With MS0, we obtain for Ba2ZrSnO6 [P4/mmm] an electron effective mass of 0.32 m_e.
With revTPSS, we obtain for CuNiGe4 [R-3m] a density of states within about 0.2 eV of the Fermi level of 0.363 states/eV per atom.